{"compound": "hexagonal barium silver copper phosphide (Ba2AgCuP2)", "space_group": "P-6m2", "method": "PET-OMat-S (machine-learned potential)", "bulk modulus K [GPa]": 53}
{"compound": "orthorhombic TaPt2 intermetallic", "space_group": "Immm", "method": "TM", "formation energy per atom [eV/atom]": -0.73}
{"compound": "YAuS2", "space_group": "P2/m", "method": "hybrid DFT (HSE06)", "calculated bandgap energy [eV]": 1.86}
{"compound": "tetragonal barium iridium rhodium carbide (BaIrRhC2)", "space_group": "I-4m2", "method": "DFT-PBEsol", "remark": "without LO-TO splitting", "top zone-centre optical mode [cm⁻¹]": 599}
{"compound": "trigonal MoW3S2Se6", "space_group": "P3m1", "system": "+0.75% isotropic strain within the (0001) plane", "method": "rVV10", "E(ε) − E(0) [meV/atom]": 1.566, "average in-plane normal stress (+ tensile, − compressive) [GPa]": 1.603}
{"compound": "cubic MgTiAuCu intermetallic", "space_group": "F-43m", "system": "constrained to the MgTiAuAg lattice", "method": "DFT (LDA)", "density of states within about 0.2 eV of the Fermi energy [states/eV per atom]": 0.642, "average Fermi velocity [10⁵ m/s]": 3.486}
{"compound": "rhombohedral indium nickel fluoride (InNiF6)", "space_group": "R-3", "system": "+3% uniaxial strain parallel to [0001]", "method": "DFT (r2SCAN)", "length of lattice vector a [angstrom]": 4.999, "unit-cell parameter c [angstrom]": 14.15, "crystal density [g/cc]": 4.678, "mean NN distance [angstrom]": 1.923, "shortest bond length from In to its first coordination sphere [angstrom]": 2.086, "distance from In to its farthest first-shell neighbor [angstrom]": 2.086}
{"compound": "rhombohedral RbK4AuBi2 intermetallic", "space_group": "R-3m", "method": "DFT-PBEsol", "m_e* [m₀]": 0.13}
{"compound": "MnPt5", "space_group": "Cmmm", "system": "-1% biaxial strain in the (010) plane", "method": "PET-OMat-S (machine-learned potential)", "cell volume per atom [Å3/atom]": 15.2}
{"compound": "tetragonal Sr4SbTe2Cl", "space_group": "I4/mmm", "method": "DFT (r2SCAN)", "remark": "without LO-TO splitting", "top zone-centre optical mode [cm⁻¹]": 138}
{"compound": "monoclinic Sr2SiGeO6", "space_group": "P2_1", "method": "hybrid DFT (HSE06)", "calculated direct band gap [eV]": 5.963}
{"compound": "tetragonal NbTiZnIn intermetallic", "space_group": "P4mm", "system": "constrained to the HfTiZnIn lattice", "method": "hybrid DFT (HSE06)", "calculated bandgap energy [eV]": 0.00}